Calculated properties

formula, symmetry, system, theory, remark, result
Pd8Te, I4/mmm, dilute solid solution of manganese, r2SCAN, it replaces Te; with a chemical potential of -1.25 eV for the replaced atom, heat of solution with respect to the pure elemental solute -1.70 eV
Heusler Co2FeSi, -, dilute solid solution of phosphorus, r2SCAN, it replaces Si; with a chemical potential of -1.23 eV for the replaced atom, heat of solution with respect to the pure elemental solute -0.36 eV
Au, Fm-3m, dilute Mn solute, r2SCAN, it replaces Au, heat of solution with respect to the pure elemental solute -0.87 eV; heat of solution ΔH_sol at the solubility limit 0.13 eV; volume difference relative to the pure host -1.8 Å³ per solute atom; impurity moment μ_imp 4.4 μ_B
La3In4Ge, I4/mcm, dilute solid solution of tin, r2SCAN, it replaces Ge; with a chemical potential of -0.89 eV for the replaced atom, heat of solution with respect to the pure elemental solute -0.98 eV
Eu3InO, Pm-3m, dilute Al solute, r2SCAN+rVV10, it replaces In; with a chemical potential of -1.59 eV for the replaced atom, heat of solution with respect to the pure elemental solute -0.78 eV
VCr2C, Cmcm, dilute solid solution of silicon, r2SCAN, it replaces V; with a chemical potential of -1.2 eV for the replaced atom, heat of solution with respect to the pure elemental solute 0.11 eV
B2 TaW, -, dilute solid solution of molybdenum, r2SCAN, it replaces W; with a chemical potential of -0.18 eV for the replaced atom, heat of solution with respect to the pure elemental solute -0.37 eV
graphite (carbon), P63/mmc, dilute solid solution of germanium, r2SCAN+rVV10, it replaces C, heat of solution with respect to the pure elemental solute 5.79 eV; heat of solution ΔH_sol at the solubility limit 5.79 eV; volume difference relative to the pure host 9.7 Å³ per solute atom; vacancy–solute binding energy at the most strongly binding neighbor site 7.84 eV